First-principles data

| Crystal | Space group | System | Theory | Remark | Quadrupole coupling constant C_Q(²⁷Al) [MHz] | Site spin magnetisation (Voronoi-cell integration) [electrons] |
|---|---|---|---|---|---|---|
| sapphire (Al2O3) | - | Al self-interstitial (Al_i), charge 0, spin 1/2, about C3 symmetry, nucleus: Al with 3 O at 1.81 Å, part of the defect and with the most spin | PBEsol on HSE06 geometries | the state is in doubt | 6.67 | 0.299 |
| wurtzite AlN | P63mc | C on N's site, charge 0, spin 1/2, about Cs symmetry, nucleus: Al with 4 N at 1.89 to 1.92 Å, 4.79 Å from the atom with the most spin | DD-PBE0 on HSE06 geometries | - | 3.02 | 0.005 |